Calculated properties

compound; case; method; remark; decadic logarithm of the ZPVE-corrected rate constant of the reverse reaction in s⁻¹ at 125 °C; decadic logarithm of the ZPVE-corrected rate constant of the reverse reaction in s⁻¹ at 400 °C
Si DB backed by three Si atoms near the Si(001)/SiO2 interface; 0.7 Å into the Si from interface 2, total charge 0, reaction: Si-H → bare Si + H in a nearby bond; HSE06 + transition-state theory with a kT/h prefactor; "one path at one site in one model; the products have a lower arrangement; this method missed its lab check"; 10.0; 11.4
an O vacancy near the interface of HfO2/SiO2 on Si0.5Ge0.5(001) strained to Si; 0.3 Å into the Si0.5Ge0.5 from interface 1, the upper (001) face of Si0.5Ge0.5 against SiO2, total charge +1, reaction: Si-H-Si → Si-Si + H on a nearby anion; r2SCAN + transition-state theory with a kT/h prefactor; "one path at one site in one model; the products have a lower arrangement; not checked against measurements"; -1.7; 4.5